cleavage of the Si–O bond in Si(CH3)(OH)2-OSi(OH)3, a molecular model of low-k organosilicate glass, by the H2F3⁻ ion in water, microsolvated by 3 extra waters, 1 mol/L etchant, associative route by LC-ωPBE-D3(BJ)/SMD//B3LYP-D4 (remark: this method missed its lab check) -> ΔG‡(25 °C, largest rise from reactants or any earlier minimum) 67.1 kJ/mol, log10 k (Eyring, per bond, k in s⁻¹, 25 °C, 1 M etchant) 1.0
H2O2-induced oxidation in water of the Ge–S linkage in a GeH2(OH)–SGeH3 cluster representing GeS2, 3 further explicit waters, etchant at 1 mol/L, a second alternative to the lowest path found, multistep oxidation by LC-ωPBE-D3(BJ)/SMD//B3LYP-D4 (remark: this method missed its lab check; rough, as a constrained structure stands in for a saddle) -> ΔG‡(25 °C, largest rise from reactants or any earlier minimum) 188.8 kJ/mol